Task: estimate the PBEsol (partly with r²SCAN force constants) + T-matrix and Boltzmann transport result for a cerium substitutional on indium (Ce_In) in indium gallium zinc oxide (ZnInGaO4) (R3m) (ordered approximant, 1e20 defects/cc, each with charge +1, excl. free-carrier scattering, directional avg.) (remark: the same calculation in r2SCAN missed its lab check on dopants that give free carriers; the real, disordered material conducts heat much less well).
Answer: lattice thermal conductivity at 300 K (with only the defect's mass change) 22.5 W/(m K)

Task: estimate the HSE06 (partly with r²SCAN force constants) + T-matrix and Boltzmann transport result for a cadmium substitutional on carbon (Cd_C) in 4H-silicon carbide (4H crystal, h site of the C sublattice, uncharged defects, spin 2S = 2, n_def = 1×10²⁰ cm⁻³, mean over all directions) (remark: the same calculation in r2SCAN missed its lab check; leaves out scattering by the defect's spin or reorientation; from a small supercell, whose images affect the defect strongly).
Answer: lattice thermal conductivity at 300 K (free paths limited by boundaries to 20 nm) 22.8 W/(m K), lattice thermal conductivity at 300 K (free paths limited by boundaries to 100 nm) 44.3 W/(m K) and lattice thermal conductivity at 300 K (free paths limited by boundaries to 1000 nm) 67.2 W/(m K)

Task: estimate the r²SCAN + T-matrix and Boltzmann transport result for Co on Ge's site in diamond-cubic Ge (Fd-3m) (neutral, 1 unpaired electron, 1e20 defects/cm³) (remark: this method missed its lab check; leaves out scattering by the defect's spin or reorientation).
Answer: lattice thermal conductivity at 300 K (with only the defect's mass change) 59.6 W/(m K) and lattice thermal conductivity at 300 K (with only the defect's force-constant change) 33.8 W/(m K)

Q: What does HSE06 (partly with r²SCAN force constants) + T-matrix and Boltzmann transport give for interstitial Na in zinc-blende InP (F-43m) (charge +1, no free-carrier scattering) (remark: the same calculation in r2SCAN missed its lab check on dopants that give free carriers; the defect's scattering is probably a little low)?
A: The lattice thermal conductivity at 300 K (1e17 defects/cm³) is 71.6 W/(m K), the lattice thermal conductivity at 300 K (1e18 defects/cm³) is 70.7 W/(m K), the lattice thermal conductivity at 300 K (1e19 defects/cm³) is 63.4 W/(m K), the lattice thermal conductivity at 300 K (1e20 defects/cm³) is 38.4 W/(m K) and the lattice thermal conductivity at 300 K (1e21 defects/cm³) is 17.1 W/(m K).

Q: What does PBEsol (partly with r²SCAN force constants) + T-matrix and Boltzmann transport give for an iron substitutional on gallium (Fe_Ga) in corundum-type gallium oxide (charge state +2, 3 unpaired electrons, free-carrier scattering neglected, directionally averaged) (remark: the same calculation in r2SCAN missed its lab check on dopants that give free carriers; the defect's scattering is probably a little low; leaves out scattering by the defect's spin or reorientation)?
A: The lattice thermal conductivity at 300 K (1e17 defects/cm³) is 15.2 W/(m K), the lattice thermal conductivity at 300 K (1e18 defects/cm³) is 15.2 W/(m K), the lattice thermal conductivity at 300 K (1e19 defects/cm³) is 15.1 W/(m K), the lattice thermal conductivity at 300 K (1e20 defects/cm³) is 13.8 W/(m K) and the lattice thermal conductivity at 300 K (1e21 defects/cm³) is 9.16 W/(m K).

Q: What does HSE06 (partly with r²SCAN force constants) + T-matrix and Boltzmann transport give for Er at the In position in bixbyite In2O3 (Ia-3) (C2-symmetric In site, charge +2, no free-carrier scattering, 1e20 defects/cm³) (remark: the same calculation in r2SCAN missed its lab check on dopants that give free carriers)?
A: The lattice thermal conductivity at 300 K (with only the defect's mass change) is 12.4 W/(m K).

Task: estimate the r²SCAN + T-matrix and Boltzmann transport result for chlorine at an interstitial site (Cl_i) in zinc-blende boron phosphide (1E20 defects/cc, defect charge +1, free-carrier scattering off) (remark: this method missed its lab check on dopants that give free carriers).
Answer: lattice thermal conductivity at 300 K (with only the defect's force-constant change, as if it had no mass) 240 W/(m K)

Q: What does HSE06 (partly with r²SCAN force constants) + T-matrix and Boltzmann transport give for an iridium substitutional on silicon (Ir_Si) in zinc-blende Ge0.5Si0.5 (ordered host, 1×10²⁰ defects per cm³ in charge state +1, excluding free-carrier scattering) (remark: the same calculation in r2SCAN missed its lab check on dopants that give free carriers; from a small supercell, whose images affect the defect strongly; the real, disordered material conducts heat much less well)?
A: The lattice thermal conductivity at 300 K (with only the defect's mass change) is 44.0 W/(m K) and the lattice thermal conductivity at 300 K (with only the defect's force-constant change) is 91.3 W/(m K).

Task: estimate the PBEsol (partly with r²SCAN force constants) + T-matrix and Boltzmann transport result for zinc at an interstitial site (Zn_i) in β-silicon nitride (direction-averaged, at a neutral defect density of 1e20 cm^-3) (remark: the same calculation in r2SCAN missed its lab check; this method makes the pure crystal's conductivity far too high; rough, as an atom is too loosely held to be harmonic).
Answer: lattice thermal conductivity at 300 K (free paths limited by boundaries to 20 nm) 18.6 W/(m K), lattice thermal conductivity at 300 K (free paths limited by boundaries to 100 nm) 38.8 W/(m K) and lattice thermal conductivity at 300 K (free paths limited by boundaries to 1000 nm) 68.0 W/(m K)

Task: estimate the HSE06 (partly with r²SCAN force constants) + T-matrix and Boltzmann transport result for a nickel substitutional on aluminum (Ni_Al) in aluminum nitride (AlN) (charge state -2, 1 unpaired electron, free-carrier scattering neglected, defect concentration 1×10²⁰ cm⁻³, directionally averaged) (remark: the same calculation in r2SCAN missed its lab check on dopants that give free carriers; the defect's scattering is probably a little low; leaves out scattering by the defect's spin or reorientation; rough, as an atom is too loosely held to be harmonic).
Answer: lattice thermal conductivity at 300 K (free paths limited by boundaries to 20 nm) 27.2 W/(m K), lattice thermal conductivity at 300 K (free paths limited by boundaries to 100 nm) 55.2 W/(m K) and lattice thermal conductivity at 300 K (free paths limited by boundaries to 1000 nm) 91.7 W/(m K)

Q: What does PBEsol (partly with r²SCAN force constants) + T-matrix and Boltzmann transport give for copper at an interstitial site (Cu_i) in rutile tin dioxide (P4_2/mnm) (q = +2, S = 1/2, no electron-phonon scattering, orientational average) (remark: the same calculation in r2SCAN missed its lab check on dopants that give free carriers; the defect's scattering is probably a little low; leaves out scattering by the defect's spin or reorientation)?
A: The lattice thermal conductivity at 300 K (1e17 defects/cm³) is 38.3 W/(m K), the lattice thermal conductivity at 300 K (1e18 defects/cm³) is 38.1 W/(m K), the lattice thermal conductivity at 300 K (1e19 defects/cm³) is 35.6 W/(m K), the lattice thermal conductivity at 300 K (1e20 defects/cm³) is 24.1 W/(m K) and the lattice thermal conductivity at 300 K (1e21 defects/cm³) is 9.63 W/(m K).

Task: estimate the r²SCAN + T-matrix and Boltzmann transport result for boron at an interstitial site (B_i) in gallium arsenide (GaAs) (charge state -1, free-carrier scattering neglected) (remark: this method missed its lab check on dopants that give free carriers; the defect's scattering is probably a little low).
Answer: lattice thermal conductivity at 300 K (1e17 defects/cm³) 42.4 W/(m K), lattice thermal conductivity at 300 K (1e18 defects/cm³) 41.1 W/(m K), lattice thermal conductivity at 300 K (1e19 defects/cm³) 32.6 W/(m K), lattice thermal conductivity at 300 K (1e20 defects/cm³) 15.5 W/(m K) and lattice thermal conductivity at 300 K (1e21 defects/cm³) 5.65 W/(m K)

Task: estimate the r²SCAN + T-matrix and Boltzmann transport result for Ti on C's site in C (Fd-3m) (charge -1, 1 unpaired electron, no free-carrier scattering) (remark: this method missed its lab check on dopants that give free carriers; leaves out scattering by the defect's spin or reorientation; rough, as it's largely extrapolated to long waves; rough, as its electronic state depends on the k-points).
Answer: lattice thermal conductivity at 300 K (1e21 defects/cm³) 128 W/(m K)

Q: What does PBEsol (partly with r²SCAN force constants) + T-matrix and Boltzmann transport give for magnesium at an interstitial site (Mg_i) in aluminum antimonide (AlSb) (charge state +2, free-carrier scattering neglected) (remark: the same calculation in r2SCAN missed its lab check on dopants that give free carriers; the defect's scattering is probably a little low)?
A: The lattice thermal conductivity at 300 K (1e17 defects/cm³) is 40.7 W/(m K), the lattice thermal conductivity at 300 K (1e18 defects/cm³) is 40.5 W/(m K), the lattice thermal conductivity at 300 K (1e19 defects/cm³) is 38.6 W/(m K), the lattice thermal conductivity at 300 K (1e20 defects/cm³) is 28.8 W/(m K) and the lattice thermal conductivity at 300 K (1e21 defects/cm³) is 14.0 W/(m K).

Q: What does r²SCAN + T-matrix and Boltzmann transport give for cobalt at an interstitial site (Co_i) in zinc-blende boron arsenide (defect charge +1, spin moment 2 μB, phonon-electron scattering not included) (remark: this method missed its lab check on dopants that give free carriers; leaves out scattering by the defect's spin or reorientation)?
A: The lattice thermal conductivity at 300 K (1e17 defects/cm³) is 1420 W/(m K), the lattice thermal conductivity at 300 K (1e18 defects/cm³) is 1150 W/(m K), the lattice thermal conductivity at 300 K (1e19 defects/cm³) is 499 W/(m K), the lattice thermal conductivity at 300 K (1e20 defects/cm³) is 151 W/(m K) and the lattice thermal conductivity at 300 K (1e21 defects/cm³) is 61.4 W/(m K).

Task: estimate the PBEsol (partly with r²SCAN force constants) + T-matrix and Boltzmann transport result for Zr on Al's site in α-Al2O3 (R-3c) (neutral, 1 unpaired electron, 1e20 defects/cm³, averaged over directions) (remark: the same calculation in r2SCAN missed its lab check; leaves out scattering by the defect's spin or reorientation; sensitive to a small gap between the defect's levels).
Answer: lattice thermal conductivity at 300 K (with only the defect's mass change) 29.8 W/(m K) and lattice thermal conductivity at 300 K (with only the defect's force-constant change) 28.2 W/(m K)

Q: What does PBEsol (partly with r²SCAN force constants) + T-matrix and Boltzmann transport give for a manganese substitutional on gallium (Mn_Ga) in gallium nitride (GaN) (defect conc. 1E20/cm3, q = +2, 2 unpaired e⁻, directional avg., excl. free-carrier scattering) (remark: the same calculation in r2SCAN missed its lab check on dopants that give free carriers; the defect's scattering is probably a little low; leaves out scattering by the defect's spin or reorientation; the change in the bonds probably reaches beyond the atoms calculated; from a small supercell, whose images affect the defect strongly)?
A: The lattice thermal conductivity at 300 K (with only the defect's force-constant change) is 149 W/(m K).

Task: estimate the r²SCAN + T-matrix and Boltzmann transport result for a molybdenum substitutional on zinc (Mo_Zn) in zinc oxide (ZnO) (charge state +2, 2 unpaired electrons, free-carrier scattering neglected, directionally averaged) (remark: this method missed its lab check on dopants that give free carriers; the defect's scattering is probably a little low; leaves out scattering by the defect's spin or reorientation; rough, as an atom is too loosely held to be harmonic; its structure depends on the supercell's size).
Answer: lattice thermal conductivity at 300 K (1e17 defects/cm³) 47.9 W/(m K), lattice thermal conductivity at 300 K (1e18 defects/cm³) 47.0 W/(m K), lattice thermal conductivity at 300 K (1e19 defects/cm³) 42.1 W/(m K), lattice thermal conductivity at 300 K (1e20 defects/cm³) 26.6 W/(m K) and lattice thermal conductivity at 300 K (1e21 defects/cm³) 9.48 W/(m K)

Q: What does HSE06 (partly with r²SCAN force constants) + T-matrix and Boltzmann transport give for a gallium substitutional on zinc (Ga_Zn) in zinc selenide (ZnSe) (1E20 defects/cc, defect charge +1, free-carrier scattering off) (remark: the same calculation in r2SCAN missed its lab check on dopants that give free carriers)?
A: The lattice thermal conductivity at 300 K (with only the defect's mass change) is 17.5 W/(m K).

Task: estimate the PBEsol (partly with r²SCAN force constants) + T-matrix and Boltzmann transport result for a phosphorus substitutional on oxygen (P_O) in monoclinic hafnium oxide (threefold-coordinated O site, charge state +1, P relaxed off-site into an interstitial–vacancy-like configuration, free-carrier scattering neglected, defect concentration 1×10²⁰ cm⁻³, directionally averaged) (remark: the same calculation in r2SCAN missed its lab check on dopants that give free carriers; the host's anharmonic force constants fit less well than usual).
Answer: lattice thermal conductivity at 300 K (with only the defect's mass change) 13.0 W/(m K)

Q: What does r²SCAN + T-matrix and Boltzmann transport give for a substitutional rhodium impurity (Rh_Si) in silicon (Si) (charge state -1, free-carrier scattering neglected) (remark: this method missed its lab check on dopants that give free carriers; rough, as it's largely extrapolated to long waves; rough, as its electronic state depends on the k-points; its structure depends on the supercell's size)?
A: The lattice thermal conductivity at 300 K (1e21 defects/cm³) is 12.9 W/(m K).

Task: estimate the r²SCAN + T-matrix and Boltzmann transport result for a cobalt substitutional on indium (Co_In) in indium arsenide (InAs) (defect conc. 1E20/cm3, q = -1, 3 unpaired e⁻, excl. free-carrier scattering) (remark: this method missed its lab check on dopants that give free carriers; the defect's scattering is probably a little low; leaves out scattering by the defect's spin or reorientation; the host's gap nearly or wholly closes in this functional).
Answer: lattice thermal conductivity at 300 K (free paths limited by boundaries to 20 nm) 2.91 W/(m K), lattice thermal conductivity at 300 K (free paths limited by boundaries to 100 nm) 6.14 W/(m K) and lattice thermal conductivity at 300 K (free paths limited by boundaries to 1000 nm) 12.4 W/(m K)

Q: What does PBEsol (partly with r²SCAN force constants) + T-matrix and Boltzmann transport give for interstitial O in wurtzite InN (P63mc) (charge +1, 1 unpaired electron, no free-carrier scattering, 1e20 defects/cm³, averaged over directions) (remark: the same calculation in r2SCAN missed its lab check on dopants that give free carriers; the defect's scattering is probably a little low; leaves out scattering by the defect's spin or reorientation; from a small supercell, whose images affect the defect strongly; the host's gap nearly or wholly closes in this functional; rough, as an atom is too loosely held to be harmonic)?
A: The lattice thermal conductivity at 300 K (with only the defect's force-constant change, as if it had no mass) is 51.3 W/(m K).

Task: estimate the HSE06 (partly with r²SCAN force constants) + T-matrix and Boltzmann transport result for an arsenic substitutional on magnesium (As_Mg) in magnesium oxide (MgO) (zero net charge, N↑ − N↓ = 1) (remark: the same calculation in r2SCAN missed its lab check; leaves out scattering by the defect's spin or reorientation).
Answer: lattice thermal conductivity at 300 K (1e17 defects/cm³) 54.8 W/(m K), lattice thermal conductivity at 300 K (1e18 defects/cm³) 54.5 W/(m K), lattice thermal conductivity at 300 K (1e19 defects/cm³) 51.6 W/(m K), lattice thermal conductivity at 300 K (1e20 defects/cm³) 37.6 W/(m K) and lattice thermal conductivity at 300 K (1e21 defects/cm³) 15.6 W/(m K)